DFT results

When Pt5ZrMg2 (space group I4/mmm, No. 139) is calculated with r2SCAN meta-GGA, the optical reflectivity R at 450 nm is 64 %, the optical reflectivity R at 550 nm is 57 %, the optical reflectivity R at 633 nm is 54 % and the optical reflectivity R at 650 nm is 53 %.
We ran r2SCAN meta-GGA on AuSc3C (space group I4/mcm, No. 140) and found that its optical reflectivity R at 450 nm is 44 %, its optical reflectivity R at 550 nm is 46 %, its optical reflectivity R at 633 nm is 39 % and its optical reflectivity R at 650 nm is 38 %.
We ran r2SCAN meta-GGA on Cu6Zn5Ge (space group P2/m) and found that its optical reflectivity R at 450 nm is 60 %, its optical reflectivity R at 550 nm is 69 %, its optical reflectivity R at 633 nm is 74 % and its optical reflectivity R at 650 nm is 75 %.
We ran r2SCAN meta-GGA on Mo2NbZr (space group P4/mmm, No. 123) and found that its optical reflectivity R at 450 nm is 53 %, its optical reflectivity R at 550 nm is 53 %, its optical reflectivity R at 633 nm is 56 % and its optical reflectivity R at 650 nm is 57 %.
We ran r2SCAN meta-GGA on Ti4ZnSiN2 (space group P-6m2) and found that its optical reflectivity R at 450 nm is 49 %, its optical reflectivity R at 550 nm is 51 %, its optical reflectivity R at 633 nm is 52 % and its optical reflectivity R at 650 nm is 53 %.
When InRhTm (space group P-62m, No. 189) is calculated with r2SCAN meta-GGA, the optical reflectivity R at 450 nm is 54 %, the optical reflectivity R at 550 nm is 44 %, the optical reflectivity R at 633 nm is 48 % and the optical reflectivity R at 650 nm is 50 %.
We ran r2SCAN meta-GGA on Al7Mg2Ba3 (space group R-3m, No. 166) and found that its optical reflectivity R at 450 nm is 63 %, its optical reflectivity R at 550 nm is 63 %, its optical reflectivity R at 633 nm is 62 % and its optical reflectivity R at 650 nm is 62 %.
When ZrHf3CN3 (space group Pm-3m, No. 221) is calculated with r2SCAN meta-GGA, the optical reflectivity R at 450 nm is 30 %, the optical reflectivity R at 550 nm is 81 %, the optical reflectivity R at 633 nm is 86 % and the optical reflectivity R at 650 nm is 87 %.
We ran r2SCAN meta-GGA on Cu3Nb (space group Pmmn, No. 59) and found that its optical reflectivity R at 450 nm is 47 %, its optical reflectivity R at 550 nm is 55 %, its optical reflectivity R at 633 nm is 55 % and its optical reflectivity R at 650 nm is 55 %.
We ran r2SCAN meta-GGA on BiRu2Sc6 (space group Immm, No. 71) and found that its optical reflectivity R at 450 nm is 48 %, its optical reflectivity R at 550 nm is 50 %, its optical reflectivity R at 633 nm is 52 % and its optical reflectivity R at 650 nm is 52 %.
When Sr3Ge2N2 (space group P21/m) is calculated with r2SCAN meta-GGA, the optical reflectivity R at 450 nm is 31 %, the optical reflectivity R at 550 nm is 33 %, the optical reflectivity R at 633 nm is 26 % and the optical reflectivity R at 650 nm is 25 %.
When SnIn5Ba5 (space group P-6m2, No. 187) is calculated with r2SCAN meta-GGA, the optical reflectivity R at 450 nm is 50 %, the optical reflectivity R at 550 nm is 52 %, the optical reflectivity R at 633 nm is 55 % and the optical reflectivity R at 650 nm is 55 %.